Simulation summary

Calculations on Sn-site Co in Ta3Sn (No. 223) (25% Co doping) with PBEsol yield a density of states within about 0.4 eV of the Fermi level of 1.160 states/eV per atom.
Calculations on SrCo2Zn3 (No. 191) with r2SCAN yield a lattice constant a of 5.461 Å and a lattice constant c of 3.860 Å.